{"compound": "Ag2GeSbTe4", "space_group": "P2/m, no. 10", "method": "r²SCAN+rVV10", "450 nm reflectance [%]": 71, "550 nm reflectance [%]": 64, "633 nm reflectance [%]": 58, "650 nm reflectance [%]": 57}
{"compound": "TiNb6V", "space_group": "Cmmm, no. 65", "method": "DFT (r2SCAN)", "450 nm reflectance [%]": 53, "550 nm reflectance [%]": 55, "633 nm reflectance [%]": 58, "650 nm reflectance [%]": 59}